Calculated properties

crystal	space group	functional	remark	result
ZnScGaO4	P4_122	r2SCAN meta-GGA	-	shear modulus 78 GPa; Young's modulus 205 GPa
Y2Hf2N3	R-3m	r2SCAN meta-GGA	the magnetic order is undecided	largest atomic moment 0.07 μB; magnetisation 0.06 T; size of the spin polarisation at Fermi level 9 %